First-principles data

SrCaS4 (space group P4/nbm) was studied in HSE12s, where its onset of strong absorption (10 per μm) equals 3.748 eV, its reflectance at 589 nm equals 16.98 %, its refractive index at 589 nm equals 2.402, its extinction coefficient at 589 nm equals 0.000, its refractive index at 193 nm equals 2.130 and its extinction coefficient at 193 nm equals 1.772.
Within DFT-LDA, CoNi$_2$RhRu$_2$ (space group Cm) (under 8 GPa) is found to have a density of states within about 0.4 eV of the Fermi level of 1.457 states/eV per atom, a spin polarisation near the Fermi level of -5.03 % and a largest spin moment on one atom of 0.972 μB.
Within r²SCAN, Si2Ge3C (space group Cm) is found to have a formation energy of 0.21 eV/atom.
Within PET-OMat-S (machine-learned potential), Co$_2$Ni$_3$Pt$_2$ (space group C2/m) (uniaxial strain ∥ [010]: +1.6%) is found to have a volume of 12.4 Å³/atom.